InRbTe2 (space group I4/mcm, #140) by PBEsol => Debye characteristic temperature from elastic data 142.2 K
insoluble anhydrite (CaSO4) by PBEsol => Debye characteristic temperature from elastic data 467.5 K
CuRh3 (space group P-6m2, #187) by PBEsol => Debye characteristic temperature from elastic data 422.6 K
Li8S3O (space group Pm-3m, #221) by PBEsol => Debye characteristic temperature from elastic data 579.0 K
B2 AuY by r2SCAN => Debye characteristic temperature from elastic data 208.9 K
Li2SiO3 (space group Cmc21) by PBEsol => Debye characteristic temperature from elastic data 687.7 K
Sn2NiPd (space group P-3m1, #164) by r2SCAN => Debye characteristic temperature from elastic data 276.5 K
AlRuTaTi (space group P4mm, #99) by r2SCAN => Debye characteristic temperature from elastic data 345.8 K
Si2GeSn (space group P-4m2, #115), +2% biaxial strain in the (001) plane by PBEsol => Debye characteristic temperature from elastic data 361.6 K
Ga2PAs (space group P3m1, #156) by PBEsol => Debye characteristic temperature from elastic data 374.3 K
ZnLa (space group Pm-3m) by r2SCAN => Debye characteristic temperature from elastic data 229.2 K
Al2CaC2 (space group P-3m1, #164) by PBEsol => Debye characteristic temperature from elastic data 848.5 K
HfGeN2 (space group R3m, #160) by PBEsol => Debye characteristic temperature from elastic data 330.7 K
CdBa3F8 (space group Pm-3m, #221) by LDA => Debye characteristic temperature from elastic data 285.5 K
AlB2-type NbB2 (space group P6/mmm) by PBEsol => Debye characteristic temperature from elastic data 885.4 K; vs experiment: Debye temperature = 606 K (calorimetric, low-temperature heat capacity)
hexagonal TaB2 by r2SCAN => Debye characteristic temperature from elastic data 650.0 K; vs experiment: Debye temperature = 452 K (calorimetric, low temperature, acoustic modes only convention, low-temperature heat capacity)
rhombohedral GeTe by PBEsol => Debye characteristic temperature from elastic data 253.4 K; vs experiment: Debye temperature = 205 K (trigonal, distorted NaCl, calorimetric, three-dimensional Debye fit, 50 K to room temperature)
CdInGaTe4 (space group I-4) by PET-OMAD-S (machine-learned potential) => Debye characteristic temperature from elastic data 174.1 K
WSiC2 (space group P3m1) by r2SCAN => Debye characteristic temperature from elastic data 553.8 K
LiNa2F3 (space group Immm, #71) by PET-MAD-S 1.6+D3(BJ) (machine-learned potential) => Debye characteristic temperature from elastic data 538.4 K
CuAgGe2 (space group P-3m1, #164) by PBEsol => Debye characteristic temperature from elastic data 247.2 K
IrAl2 (space group P4/mmm, #123) by PET-OMAD-S (machine-learned potential) => Debye characteristic temperature from elastic data 396.5 K
MgK2I4 (space group I4/mmm, #139) by PBEsol => Debye characteristic temperature from elastic data 120.1 K
HfTaC2 (space group P-3m1) by PBEsol => Debye characteristic temperature from elastic data 512.8 K